Computed values

According to vdW-DF2, InGa6As7 (R3m) (on the lattice of InGa6P7) has a computed smallest valence-to-conduction band gap at the same k-point of 0.435 eV.